{"compound": "Rb2O", "space_group": "R-3m", "system": "(11-20) surface, 6.3 Å film", "method": "PBEsol", "remark": "doubtful: the cells may differ in a second way, such as a distortion that only some of them made, so their differences needn't come from the stated change", "ionization energy [eV]": 2.05}
{"compound": "Ni1 Si1 V1", "space_group": "P3m1", "system": "Ga_Si (next to 4 Ni and 6 V), site fraction 1/12", "method": "N12", "D(E) averaged from about 0.4 eV below to about 0.4 eV above EF [states/eV per atom]": 0.788, "spin polarization P close to the Fermi level [%]": -0.66, "net spin magnetization integrated over the cell [μB]": 1.798, "largest local spin magnetic moment μ_spin [μB]": 0.269}
{"compound": "HfZr3Ti4As4", "space_group": "Amm2", "method": "PBEsol", "atomic volume [Å³ per atom]": 17.1}
{"compound": "Mg4IrPtAl2", "space_group": "P-6m2", "system": "Pd substituting for Pt, 1 in 4", "method": "r²SCAN+SOC", "D(E) averaged from about 0.4 eV below to about 0.4 eV above EF [states/eV per atom]": 0.418}